DFT results

Formula, Case, Functional, Remark, (+2/+1) charge transition level above the VBM of amorphous Si3N4 [eV], (+1/0) charge transition level above the VBM of amorphous Si3N4 [eV]
N vacancy near the interface of SiO2 on Si3N4 (model 2), "distance to interface 2 = 6.3 Å, in a-Si3N4, Si coordination number 3", r²SCAN, one site in one model; the glass itself may hold the carrier; the same calculation in HSE06 missed its lab check, 0.83, 0.74